{"formula": "tetragonal SiC", "sg": "P4_2/mnm", "xc": "PBEsol on HSE06 bands + spin-orbit coupling", "remark": "doubtful", "electron mobility along the c axis at 300 K [cm²/(V s)]": 1217, "hole mobility μh at 300 K (averaged over directions) [cm²/(V s)]": 360.9, "basal-plane μp at 300 K [cm²/(V s)]": 477.4, "hole mobility parallel to c at T = 300 K [cm²/(V s)]": 127.8, "lab value": "SiC (4H, P63mc): electron mobility = 0.1 m²/(V s) (along c), hole mobility = 115 cm²/(V s) (298 K), hole mobility = 120 cm²/(V s) (in the basal plane, 298 K), hole mobility = 120 cm²/(V s) (along c, 298 K)"}
{"formula": "cubic Rh3In", "sg": "Pm-3m", "xc": "HISS", "lowest ω_opt(Γ) (< 0 if imaginary) [cm-1]": 145.6}
{"formula": "trigonal MgLaPt2Al2", "sg": "P-3m1", "xc": "HSE", "density of electronic states g(E) within roughly 0.2 eV on either side of the Fermi level [states/eV per atom]": 0.492}
{"formula": "ScNi2", "sg": "Fd-3m", "xc": "PBEsol+DMFT", "largest screened d-shell local moment in the paramagnetic phase [μ_B]": 0.047, "largest instantaneous d-shell magnetic moment [μ_B]": 1.018, "effective mass enhancement": 1.240}